{"formula": "argutite (germanium(IV) oxide)", "case": "Nb atom occupying a Ge lattice site (Nb_Ge)", "xc": "DD-RSH-CAM", "distance from the Nb atom to its nearest neighbour, O (charge +1) [Å]": 1.94, "displacement of the Nb atom from the lattice site (charge +1) [Å]": 0.00, "distance from the Nb atom to its nearest neighbour, O (charge 0) [Å]": 1.99, "displacement of the Nb atom from the lattice site (charge 0) [Å]": 0.00}